Relaxed structures from a DFT study of the etch step *PH + HCl(g) → Cl (on 1 In) + *PH-H (HCl splitting its H-Cl bond; once the site has reacted with 1 HCl) on bare InP(110)

They can include metastable forms, forms that only their symmetry keeps from distorting, and reference structures, such as a clean host or a free molecule. Many lattices were held, and may come from another functional. Learned potentials proposed many of the starting structures, and made any amorphous part.

A slab (2 Cl, 2 H, 30 In and 30 P atoms), relaxed in r2SCAN+rVV10 with the first 24 atoms held:
64
Lattice="12.4857 0 0 0 11.7716 0 0 0 25" pbc="T T F"
P 2.082 1.655 6
P 6.243 1.657 6.001
P 10.404 1.655 6
P 2.081 7.543 6.002
P 6.243 7.545 6.001
P 10.405 7.543 6.002
In 0 0.414 6.651
In 4.163 0.413 6.651
In 8.323 0.413 6.651
In 0 6.3 6.651
In 4.162 6.301 6.651
In 8.323 6.301 6.651
In 2.083 2.927 8.23
In 6.243 2.928 8.231
In 10.403 2.927 8.23
In 2.08 8.813 8.234
In 6.243 8.815 8.232
In 10.406 8.813 8.234
P 0 4.403 8.308
P 4.162 4.407 8.311
P 8.323 4.407 8.311
P 0 10.293 8.313
P 4.161 10.292 8.313
P 8.325 10.292 8.313
In 4.146 0.002 10.402
In 8.343 0 10.405
P 2.076 1.502 10.392
P 6.244 1.48 10.352
P 10.411 1.501 10.392
In 4.144 5.916 10.381
In 8.34 5.915 10.381
In 12.484 5.864 10.404
P 2.059 7.395 10.389
P 6.242 7.395 10.397
P 10.425 7.396 10.389
In 0 11.769 10.403
In 6.243 3.046 12.36
P 4.122 4.42 12.456
P 8.363 4.42 12.456
P 12.484 4.367 12.481
In 2.079 8.808 12.549
In 10.405 8.808 12.549
P -0.001 10.302 12.501
P 4.162 10.283 12.464
P 8.324 10.286 12.469
In 2.082 2.878 12.571
In 10.4 2.873 12.573
In 6.245 8.8 12.571
In 0 6.282 14.119
In 4.152 6.31 14.128
In 8.334 6.309 14.128
In 0 0.406 14.197
P 6.246 1.454 14.338
In 4.024 0.174 14.357
In 8.464 0.152 14.391
P 2.072 1.663 14.836
P 10.414 1.66 14.835
P 2.069 7.538 14.781
P 6.242 7.511 14.793
P 10.417 7.537 14.781
H 6.234 2.282 15.486
H 6.187 10.575 16.385
Cl 7.807 10.561 16.449
Cl 4.671 10.553 16.458

A slab (2 Cl, 2 H, 30 In and 30 P atoms), relaxed in r2SCAN+rVV10 with the first 24 atoms held:
64
Lattice="12.4857 0 0 0 11.7716 0 0 0 25" pbc="T T F"
P 2.082 1.655 6
P 6.243 1.657 6.001
P 10.404 1.655 6
P 2.081 7.543 6.002
P 6.243 7.545 6.001
P 10.405 7.543 6.002
In 0 0.414 6.651
In 4.163 0.413 6.651
In 8.323 0.413 6.651
In 0 6.3 6.651
In 4.162 6.301 6.651
In 8.323 6.301 6.651
In 2.083 2.927 8.23
In 6.243 2.928 8.231
In 10.403 2.927 8.23
In 2.08 8.813 8.234
In 6.243 8.815 8.232
In 10.406 8.813 8.234
P 0 4.403 8.308
P 4.162 4.407 8.311
P 8.323 4.407 8.311
P 0 10.293 8.313
P 4.161 10.292 8.313
P 8.325 10.292 8.313
In 4.144 0.001 10.405
In 8.342 0.001 10.402
P 2.076 1.502 10.391
P 6.243 1.48 10.351
P 10.41 1.503 10.393
In 4.144 5.917 10.38
In 8.338 5.916 10.38
In 12.484 5.864 10.404
P 2.058 7.396 10.389
P 6.241 7.397 10.397
P 10.424 7.395 10.389
In 0 11.769 10.403
In 6.24 3.044 12.361
P 0.002 4.368 12.482
P 4.122 4.422 12.457
P 8.358 4.422 12.456
In 2.083 8.809 12.548
In 10.41 8.807 12.548
P 0.001 10.302 12.5
P 4.161 10.291 12.47
P 8.323 10.278 12.463
In 2.086 2.873 12.572
In 10.401 2.885 12.569
In 6.236 8.802 12.571
In 0 6.284 14.119
In 4.149 6.31 14.131
In 8.331 6.311 14.126
In 0.004 0.407 14.192
In 8.462 0.181 14.342
P 6.237 1.451 14.34
In 4.019 0.143 14.408
P 2.072 1.663 14.835
P 10.415 1.661 14.83
P 2.067 7.54 14.782
P 6.241 7.513 14.793
P 10.415 7.538 14.78
H 6.26 2.283 15.486
Cl 4.662 10.557 16.447
H 6.341 10.568 16.391
Cl 7.816 10.549 16.467

A slab (2 Cl, 2 H, 30 In and 30 P atoms), relaxed in r2SCAN+rVV10 with the first 24 atoms held:
64
Lattice="12.4857 0 0 0 11.7716 0 0 0 25" pbc="T T F"
P 2.082 1.655 6
P 6.243 1.657 6.001
P 10.404 1.655 6
P 2.081 7.543 6.002
P 6.243 7.545 6.001
P 10.405 7.543 6.002
In 0 0.414 6.651
In 4.163 0.413 6.651
In 8.323 0.413 6.651
In 0 6.3 6.651
In 4.162 6.301 6.651
In 8.323 6.301 6.651
In 2.083 2.927 8.23
In 6.243 2.928 8.231
In 10.403 2.927 8.23
In 2.08 8.813 8.234
In 6.243 8.815 8.232
In 10.406 8.813 8.234
P 0 4.403 8.308
P 4.162 4.407 8.311
P 8.323 4.407 8.311
P 0 10.293 8.313
P 4.161 10.292 8.313
P 8.325 10.292 8.313
In 8.344 0.014 10.394
P 2.081 1.497 10.381
P 6.243 1.48 10.375
P 10.42 1.487 10.376
In 0.011 5.861 10.398
In 4.15 5.923 10.382
In 8.311 5.906 10.393
P 2.061 7.402 10.391
P 6.237 7.417 10.418
P 10.42 7.361 10.356
In 0.015 11.756 10.41
In 4.145 11.764 10.419
In 6.254 3.041 12.384
P 8.313 10.247 12.415
In 2.094 2.886 12.544
In 10.398 2.87 12.53
P 4.134 4.428 12.456
P 8.363 4.42 12.483
P 12.48 4.359 12.458
In 10.42 8.759 12.494
P 4.148 10.316 12.498
P 12.479 10.306 12.516
In 2.086 8.807 12.561
In 6.197 8.799 12.632
In 12.482 6.269 14.096
In 0.037 0.456 14.178
In 4.138 6.31 14.154
In 8.31 6.329 14.152
In 8.977 11.513 14.45
P 5.849 1.694 14.563
In 3.839 11.758 14.572
P 2.052 1.733 14.813
P 10.426 1.691 14.811
P 2.045 7.527 14.786
P 6.223 7.517 14.848
P 10.418 7.544 14.75
H 7.032 1.281 15.222
H 5.49 2.705 15.481
Cl 8.075 10.519 16.379
Cl 4.067 10.348 16.455
